DFT results

The reaction O-H* + Ta(NMe2)5 → O-Ta(NMe2)4* + HNMe2 (Ta(NMe2)5 = pentakis(dimethylamido)tantalum) at a full inhibitor layer of bis(dimethylamino)dimethylsilane (bound by SiMe2(NMe2)2 + H* → SiC4H12N* + C2H7N; 0.7 per nm²) on methylated a-SiO₂ (SiOCH model) with 2.8 Si-CH₃ and 1.4 OH per nm² (1.45 nm² cell, gas at 10 Pa) was studied in transition-state theory on r2SCAN+rVV10 (remark: not checked against measurements; from a constrained structure, not a true saddle; one patch of a glass that a learned potential made; the slab may have a lower form; with estimated vibrations), where its log10 of the net rate per site in s⁻¹, ignoring competing reactions (150 °C) equals -6.2, its log10 of the net rate per site in s⁻¹, ignoring competing reactions (250 °C) equals -5.4 and its log10 of the net rate per site in s⁻¹, ignoring competing reactions (350 °C) equals -4.8.